{"formula": "SrGeF", "sg": "R-3m", "xc": "SOGGA11", "remark": "doubtful: it relaxed to a cell whose proportions differ from the given one's by over 8%", "GH [GPa]": 24.11, "Hill Young's modulus EH [GPa]": 58.57, "Poisson's ratio (Voigt–Reuss–Hill average)": 0.215, "polycrystalline longitudinal sound velocity [km s⁻¹]": 3.994, "vt (polycrystal) [km s⁻¹]": 2.408}
{"formula": "TaVN2", "sg": "Pmn2_1", "xc": "HSE12s+SOC", "computed band gap [eV]": 0.00}
{"formula": "Ag2In2SeS3", "sg": "C2", "case": "(001)-plane biaxial strain: +1.5%, cell clamped out of plane", "xc": "GGA-PBEsol", "remark": "without LO-TO splitting", "ω_max(Γ) [cm-1]": 294}
{"formula": "Li2N3Br", "sg": "P4/mbm", "xc": "r²SCAN", "me* [m_e]": 0.72}
{"formula": "RbPbTlBr6", "sg": "P312", "case": "+1.5% (11-20) biaxial strain", "xc": "GGA-PBEsol", "V/N [Å3/atom]": 40.0}
{"formula": "InSnF5", "sg": "Immm", "case": "-0.75% (001) biaxial strain", "xc": "r²SCAN+SOC", "V/N [Å3/atom]": 20.3}
{"formula": "Mg3InGaO6", "sg": "R3m", "xc": "r²SCAN+D3(BJ)-ATM", "V/N [Å3/atom]": 11.7}
{"formula": "Sn2PbSi", "sg": "R3m", "xc": "LDA", "V/N [Å3/atom]": 30.3}
{"formula": "Nb4GeSn3", "sg": "P-43m", "xc": "PET-OMat-S (machine-learned potential)", "V/N [Å3/atom]": 29.9}
{"formula": "MgZnO2", "sg": "P4/mmm", "case": "+1% uniaxial strain along [110], other dimensions held", "xc": "PET-OMAD-S (machine-learned potential)", "energy difference ΔE with respect to the unstrained lattice [meV per atom]": 0.775, "uniaxial stress σ (positive in tension) [GPa]": 2.522}
{"formula": "CdS", "sg": "R3m", "xc": "GGA-PBEsol", "lowest Γ-point phonon frequency excluding acoustic modes (imaginary reported as negative) [cm-1]": 25.77}
{"formula": "bismuth oxytelluride (Bi2O2Te)", "sg": "I4/mmm", "xc": "r²SCAN", "remark": "doubtful: the gap is so narrow that the bands may be crossed or inverted", "computed lowest direct band-gap energy E_dir [eV]": 1.418}